r2SCAN+rVV10 predicts that Ba3Sc2O5I2 (I4/mmm) has an energy gain upon hole self-trapping of 0.31 eV and a depth of the in-gap state of the self-trapped hole of 1.13 eV.
DFT-r2SCAN gives CsK2NaV2O6F2 (P-3m1) an energy gain upon hole self-trapping of 0.66 eV and a depth of the in-gap state of the self-trapped hole of 1.60 eV.
DFT-r2SCAN gives orthorhombic lithium magnesium aluminum oxide LiMg2AlO4 (Cmmm) an energy gain upon hole self-trapping of 0.85 eV and a depth of the in-gap state of the self-trapped hole of 2.54 eV.
r2SCAN+rVV10 gives hexagonal cesium magnesium chloride CsMgCl3 (P63/mmc) an energy gain upon hole self-trapping of 0.77 eV and a depth of the in-gap state of the self-trapped hole of 2.44 eV.
DFT-r2SCAN gives cubic barium yttrium tantalum oxide Ba2YTaO6 (Fm-3m) an energy gain upon hole self-trapping of 0.47 eV and a depth of the in-gap state of the self-trapped hole of 1.83 eV.
DFT-r2SCAN gives orthorhombic Zn2P2O7 (Pmn21) an energy gain upon hole self-trapping of 1.09 eV and a depth of the in-gap state of the self-trapped hole of 2.67 eV.
DFT-r2SCAN predicts that cubic Na2MoO4 has an energy gain upon hole self-trapping of 0.64 eV and a depth of the in-gap state of the self-trapped hole of 1.62 eV.
DFT-r2SCAN predicts that orthorhombic CaBiO2I (Cmcm) has an energy gain upon hole self-trapping of 0.23 eV and a depth of the in-gap state of the self-trapped hole of 0.93 eV.
DFT-r2SCAN gives cubic rubidium beryllium vanadium oxide RbBeVO4 (F-43m) an energy gain upon hole self-trapping of 0.38 eV and a depth of the in-gap state of the self-trapped hole of 0.99 eV.
DFT-r2SCAN gives TlY2F7 (Pmmn) an energy gain upon hole self-trapping of 1.76 eV and a depth of the in-gap state of the self-trapped hole of 3.59 eV.
r2SCAN+rVV10 gives Cs3ScICl5 (Cc) an energy gain upon hole self-trapping of 0.97 eV and a depth of the in-gap state of the self-trapped hole of 2.36 eV.
DFT-r2SCAN gives tetragonal SrTiO3 (I4/mcm) an energy gain upon hole self-trapping of 0.17 eV and a depth of the in-gap state of the self-trapped hole of 0.94 eV.
DFT-r2SCAN predicts that monoclinic Ge3SiO8 (C2/m) has an energy gain upon hole self-trapping of 0.12 eV and a depth of the in-gap state of the self-trapped hole of 0.88 eV.
DFT-r2SCAN gives trigonal thallium titanium fluoride Tl2TiF6 (P-3m1) an energy gain upon hole self-trapping of 1.25 eV, a depth of the in-gap state of the self-trapped hole of 2.96 eV and an energy barrier for small-polaron hopping of holes of 0.48 eV.
DFT-r2SCAN predicts that tetragonal LiSiBO4 (I-4) has an energy gain upon hole self-trapping of 1.11 eV and a depth of the in-gap state of the self-trapped hole of 2.74 eV.
DFT-r2SCAN predicts that Sr2AlSbO6 (Fm-3m) has an energy gain upon hole self-trapping of 0.24 eV and a depth of the in-gap state of the self-trapped hole of 1.16 eV.
DFT-r2SCAN gives Pb2(SO3)(SO4) (Pm) an energy gain upon hole self-trapping of 1.49 eV and a depth of the in-gap state of the self-trapped hole of 3.04 eV.
r2SCAN+rVV10 gives SrCaO2 (R-3m) an energy gain upon hole self-trapping of 0.30 eV and a depth of the in-gap state of the self-trapped hole of 1.09 eV.
DFT-r2SCAN predicts that α-Ca2P2O7 has an energy gain upon hole self-trapping of 1.12 eV and a depth of the in-gap state of the self-trapped hole of 2.66 eV.
DFT-r2SCAN gives monoclinic Mg2AlO2(BO3) (P2/m) an energy gain upon hole self-trapping of 0.77 eV and a depth of the in-gap state of the self-trapped hole of 2.10 eV.
r2SCAN+rVV10 predicts that monoclinic CsSbO2 (C2/c) has an energy gain upon hole self-trapping of 0.37 eV and a depth of the in-gap state of the self-trapped hole of 1.04 eV.
r2SCAN+rVV10 gives rhombohedral LaAlO3 (R-3c) an energy gain upon hole self-trapping of 0.35 eV and a depth of the in-gap state of the self-trapped hole of 1.25 eV.
DFT-r2SCAN predicts that MgAl2O4 spinel has an energy gain upon hole self-trapping of 0.67 eV and a depth of the in-gap state of the self-trapped hole of 2.09 eV.
DFT-r2SCAN gives rhombohedral LiPO3 (R3c) an energy gain upon hole self-trapping of 0.67 eV and a depth of the in-gap state of the self-trapped hole of 2.15 eV.